First-principles data

- intermetallic Zn$_{5}$Ga (P$\bar{6}$m2, no. 187), uniaxial [1$\bar{1}$00] strain of -1.5%: PBEsol+D3(BJ) (remark: doubtful: the k-mesh, or the interpolation on it, may be too coarse) density of states N(E) averaged over approximately E$_{F}$ ± 0.2 eV 0.261 states/eV per atom